First-principles data

[PBE0-D3(BJ) on r2SCAN+rVV10 geometries] borophosphosilicate glass (BPSG) with 3 B and 2 P atoms per 14 Si atoms (Si28B6P4O75 cell), one NO molecule, at one cell's lowest site, centred 3.02 Å from the nearest atom of the undisturbed glass, closest contact N to O 2.90 Å (remark: not checked against measurements; the glass is a bond-switching model; the search can miss sites where the gas takes an electron or reacts): binding energy of the dissolved species in the host (free gas as zero, negative if bound) = -0.26 eV
[r2SCAN+rVV10] amorphous Si40O70 cell representing SiOₓ at x = 1.75, one Ar atom, at one cell's lowest site, centred 3.2 Å from the nearest atom of the undisturbed glass, closest contact Ar to O 3.25 Å (remark: not checked against measurements; the glass is a bond-switching model): binding energy of the dissolved species in the host (free gas as zero, negative if bound) = -0.30 eV, ZPE term in the dissolution energy = 0.01 eV